First-principles data

DFT (r2SCAN) predicts that cubic Ag2 Al1 Y1 (110) (Fm3̄m, cubic) (11.9 Å thick layer) has a surface formation energy of 1.19 J/m2. DFT (PBEsol) predicts that the (10-11) surface of WRh3 (P63/mmc) (9.6 Å film) has a surface formation energy of 3.27 J/m2. rev-vdW-DF2 gives the (010) surface of Cd2HgTe3 (Cmc21) (11.9 Å film) (remark: doubtful: it includes the strain energy of another functional's geometry) a surface formation energy of 0.26 J/m2. hybrid DFT (HSE06) gives rhombohedral potassium hexafluoroarsenate (112̄0) (R3̄m, rhombohedral) (11.2 Å thick layer) a surface formation energy of 0.07 J/m2. DFT (r2SCAN) gives cubic potassium hexafluorogermanate (110) (5.8 Å thick layer) a surface formation energy of 0.20 J/m2. DFT (r2SCAN) gives rhombohedral Ba1 Ga4 Pt2 Rh1 (101̄0) (R3̄m, rhombohedral) (4.9 Å thick layer) a surface formation energy of 1.10 J/m2. DFT (r2SCAN) predicts that rhombohedral Au6 Ga1 Zn8 (0001) (R3̄, rhombohedral) (10.7 Å thick layer) has a surface formation energy of 1.04 J/m2. hybrid DFT (HSE06) gives the (10-11) surface of Mg2Ga (P63/mmc) (10.6 Å film) (remark: doubtful: it includes the strain energy of another functional's geometry) a surface formation energy of 0.59 J/m2. HISS gives tetragonal N4 Sc4 Ti1 (100) (I4/m, tetragonal) (3.5 Å thick layer) (remark: doubtful: it includes the strain energy of another functional's geometry) a surface formation energy of 1.69 J/m2. hybrid DFT (HSE06) predicts that tetragonal Ca1 Ge1 P1 Rh2 (100) (I4mm, tetragonal) (6.0 Å thick layer) (remark: doubtful: it includes the strain energy of another functional's geometry) has a surface formation energy of 1.36 J/m2. PET-OMAD-S (machine-learned potential) predicts that tetragonal ordered Ta₀.₅Nb₀.₅C (101) (I4₁/amd, tetragonal) (4.0 Å thick layer) has a surface formation energy of 2.55 J/m2. HSE12s gives the (010) surface of Ag2SiTe3 (Cmc21) (3.8 Å film) (remark: doubtful: it includes the strain energy of another functional's geometry) a surface formation energy of 0.18 J/m2. PET-OMat-S (machine-learned potential) gives monoclinic Al5 Co4 Si1 (010) (C2/m, monoclinic) (5.9 Å thick layer) a surface formation energy of 1.76 J/m2. HSEsol+SOC gives tetragonal Cu1 Hf1 Sc2 (110) (P4/mmm, tetragonal) (6.7 Å thick layer) (remark: doubtful: it includes the strain energy of another functional's geometry) a surface formation energy of 1.51 J/m2. hybrid DFT (HSE06) gives the (010) surface of Nb2Mo3Si10 (Fmmm) (8.0 Å film) (remark: doubtful: it includes the strain energy of another functional's geometry) a surface formation energy of 2.28 J/m2. r²SCAN+SOC predicts that hexagonal Au1 In1 Sc1 (112̄0) (P6₃/mmc, hexagonal) (9.5 Å thick layer) (remark: doubtful: it includes the strain energy of another functional's geometry) has a surface formation energy of 1.17 J/m2. WC gives trigonal Mg1 Pb2 Se3 (101̄0) (P3̄m1, trigonal) (7.2 Å thick layer) (remark: doubtful: it includes the strain energy of another functional's geometry) a surface formation energy of 0.63 J/m2. DFT (r2SCAN) gives the (010) surface of Rb3LaCl6 (C2/m) (16.0 Å film) a surface formation energy of 0.12 J/m2. hybrid DFT (HSE06) predicts that tetragonal In1 Mn1 Ti2 (110) (P4/mmm, tetragonal) (4.3 Å thick layer) (remark: doubtful: it includes the strain energy of another functional's geometry) has a surface formation energy of 1.90 J/m2. r²SCAN+rVV10 gives monoclinic Cu2 S1 Se3 Si1 Zn1 (010) (Cm, monoclinic) (15.4 Å thick layer) a surface formation energy of 0.72 J/m2. DFT (PBEsol) predicts that orthorhombic Ca1 Pd2 Sb1 (110) (Pnma, orthorhombic) (7.8 Å thick layer) has a surface formation energy of 1.01 J/m2. PET-OMat-S (machine-learned potential) predicts that tetragonal Ag1 Dy1 Te2 (100) (P4̄2₁m, tetragonal) (3.5 Å thick layer) has a surface formation energy of 0.49 J/m2. DFT (PBEsol) predicts that the (100) surface of Rh2InP (Pmmn) (5.3 Å film) has a surface formation energy of 1.60 J/m2. DFT (LDA) predicts that monoclinic Cu3 Pd2 Y2 (100) (C2/m, monoclinic) (4.4 Å thick layer) (remark: doubtful: it includes the strain energy of another functional's geometry) has a surface formation energy of 1.62 J/m2.